DFT results

hybrid DFT (HSE06) run on delafossite AgO₂Sc finished: heat of formation = -2.39 eV per atom
r2SCAN+D4 run on HfS₂Se [Pm, No. 6] finished: heat of formation = -1.33 eV per atom
r2SCAN+rVV10 run on AgPSr [P6₃/mmc, No. 194] finished: heat of formation = -0.89 eV per atom
DFT (PBE) run on tetragonal Bi₂Pd finished: heat of formation = -0.21 eV per atom
DFT (r2SCAN) run on Cu₂NiZn [P4/mmm, No. 123] finished: heat of formation = -0.12 eV per atom
DFT (r2SCAN) run on COTi₂ [R3̄m, No. 166] finished: heat of formation = -1.96 eV per atom
vdW-DF-cx run on Cl₂InNbO₂ [Amm2, No. 38] finished: heat of formation = -1.82 eV per atom
DFT (r2SCAN) run on Na₂O₆SbTa [P2₁/c, No. 14] finished: heat of formation = -2.33 eV per atom
r2SCAN+rVV10 run on AcAgBi₂ [P4/nmm, No. 129] finished: heat of formation = -0.68 eV per atom
DFT (r2SCAN) run on BaMg₂Pb₂ [P4/nmm, No. 129] finished: heat of formation = -0.51 eV per atom
DFT (r2SCAN) run on Ni7PdZn8 [P4/mmm], no spin finished: heat of formation = -0.28 eV per atom
optB86b-vdW run on ClInTe [Pmmn, No. 59] finished: heat of formation = -0.61 eV per atom
hybrid DFT (HSE06) run on Cu₂GaInO₄ [R3̄m, No. 166] finished: heat of formation = -1.27 eV per atom
r2SCAN+rVV10 run on NbSb [P6̄m2, No. 187] finished: heat of formation = -0.25 eV per atom
r2SCAN+rVV10 run on Sb₂Te [P3̄m1, No. 164] finished: heat of formation = 0.03 eV per atom
DFT (r2SCAN) run on Al₄Li₅Sn [P4/mmm, No. 123] finished: heat of formation = -0.12 eV per atom